Task: estimate the r2SCAN shifted to the HSE06 gap result for FeTcTiSb [F-43m, #216].
Answer: refractive index n (λ → ∞) 4.45, optical dielectric constant 19.8, 589 nm refractive index 5.42, direct absorption onset at α = 1 μm⁻¹ 1.78 eV, calculated absorption onset relative to the band gap 0.45 eV and direct absorption onset at α = 10 μm⁻¹ 2.30 eV

Q: What does r2SCAN shifted to the HSE06 gap give for CdBaAsF [P4/nmm, #129]?
A: The refractive index n (λ → ∞) is 2.73, the optical dielectric constant is 7.45, the 589 nm refractive index is 3.19, the long-wavelength birefringence is 0.183, the refractive-index anisotropy at 589 nm is 0.445 and the direct absorption onset at α = 1 μm⁻¹ is 2.02 eV.